Ni5GeB2 [I4/mcm]
functional: DFT-r2SCAN
reflectance (450 nm): 42 %
reflectance (550 nm): 55 %
reflectance (633 nm): 58 %
reflectance (650 nm): 59 %

SrRu2Sn2B [P4/mmm]
functional: DFT-r2SCAN
reflectance (450 nm): 43 %
reflectance (550 nm): 40 %
reflectance (633 nm): 42 %
reflectance (650 nm): 43 %

SrAg$_7$Zn$_5$ [Imm2]
functional: DFT-r2SCAN
reflectance (450 nm): 76 %
reflectance (550 nm): 79 %
reflectance (633 nm): 81 %
reflectance (650 nm): 82 %

Mg$_8$Au$_3$Bi$_2$ [Cmmm]
functional: DFT-r2SCAN
reflectance (450 nm): 54 %
reflectance (550 nm): 50 %
reflectance (633 nm): 55 %
reflectance (650 nm): 55 %

Hf2PdPt3 [P4mm]
functional: DFT-r2SCAN
reflectance (450 nm): 39 %
reflectance (550 nm): 38 %
reflectance (633 nm): 42 %
reflectance (650 nm): 43 %

SrAg$_2$Al$_5$ [Immm]
functional: DFT-r2SCAN
reflectance (450 nm): 65 %
reflectance (550 nm): 66 %
reflectance (633 nm): 60 %
reflectance (650 nm): 59 %

Rh$_4$Ir$_2$Pt$_3$ [C2/m]
functional: DFT-r2SCAN
reflectance (450 nm): 76 %
reflectance (550 nm): 79 %
reflectance (633 nm): 80 %
reflectance (650 nm): 80 %

YCu$_4$ [I4/mmm]
functional: DFT-r2SCAN
reflectance (450 nm): 43 %
reflectance (550 nm): 53 %
reflectance (633 nm): 68 %
reflectance (650 nm): 71 %

SrMgCu [C2/m]
functional: DFT-r2SCAN
reflectance (450 nm): 58 %
reflectance (550 nm): 63 %
reflectance (633 nm): 68 %
reflectance (650 nm): 68 %

Sc$_2$IrAl$_8$ [P4/mmm]
functional: DFT-r2SCAN
reflectance (450 nm): 58 %
reflectance (550 nm): 56 %
reflectance (633 nm): 56 %
reflectance (650 nm): 55 %

Y$_3$Ag$_3$Ga$_8$ [Immm]
functional: DFT-r2SCAN
reflectance (450 nm): 59 %
reflectance (550 nm): 59 %
reflectance (633 nm): 61 %
reflectance (650 nm): 61 %

Y$_3$Ir$_2$PtZn$_3$ [P$\bar{6}$2m]
functional: DFT-r2SCAN
reflectance (450 nm): 51 %
reflectance (550 nm): 53 %
reflectance (633 nm): 63 %
reflectance (650 nm): 64 %

La$_3$Pd$_4$Zn$_4$ [Immm]
functional: DFT-r2SCAN
reflectance (450 nm): 45 %
reflectance (550 nm): 52 %
reflectance (633 nm): 61 %
reflectance (650 nm): 61 %

CaZn2Si2 [I4/mmm]
functional: DFT-r2SCAN
reflectance (450 nm): 52 %
reflectance (550 nm): 51 %
reflectance (633 nm): 51 %
reflectance (650 nm): 50 %

La$_5$CoBi$_2$ [Pbam]
functional: r2SCAN+rVV10
reflectance (450 nm): 43 %
reflectance (550 nm): 43 %
reflectance (633 nm): 44 %
reflectance (650 nm): 44 %

Mg$_5$Pd$_6$P [Cmmm]
functional: DFT-r2SCAN
reflectance (450 nm): 45 %
reflectance (550 nm): 52 %
reflectance (633 nm): 60 %
reflectance (650 nm): 62 %

NiP [Cmc2$_1$]
functional: DFT-r2SCAN
reflectance (450 nm): 50 %
reflectance (550 nm): 53 %
reflectance (633 nm): 53 %
reflectance (650 nm): 54 %

Ca$_3$Au$_9$In$_2$ [Immm]
functional: DFT-r2SCAN
reflectance (450 nm): 63 %
reflectance (550 nm): 70 %
reflectance (633 nm): 73 %
reflectance (650 nm): 74 %

BaZr$_4$Se$_8$ [R$\bar{3}$m]
functional: r2SCAN+rVV10
reflectance (450 nm): 22 %
reflectance (550 nm): 37 %
reflectance (633 nm): 30 %
reflectance (650 nm): 29 %

CaMgZn [Pnma]
functional: DFT-r2SCAN
reflectance (450 nm): 68 %
reflectance (550 nm): 79 %
reflectance (633 nm): 81 %
reflectance (650 nm): 81 %

HfZr$_2$Pt$_9$ [P4/mmm]
functional: DFT-r2SCAN
reflectance (450 nm): 59 %
reflectance (550 nm): 54 %
reflectance (633 nm): 60 %
reflectance (650 nm): 61 %

Sc$_2$RuCuGa$_4$ [Amm2]
functional: DFT-r2SCAN
reflectance (450 nm): 50 %
reflectance (550 nm): 50 %
reflectance (633 nm): 55 %
reflectance (650 nm): 55 %

BNi3Zn [No. 51]
functional: DFT-r2SCAN
reflectance (450 nm): 52 %
reflectance (550 nm): 55 %
reflectance (633 nm): 58 %
reflectance (650 nm): 58 %

Sc$_6$Te$_3$SeS$_2$ [C2/m]
functional: DFT-r2SCAN
reflectance (450 nm): 24 %
reflectance (550 nm): 37 %
reflectance (633 nm): 45 %
reflectance (650 nm): 45 %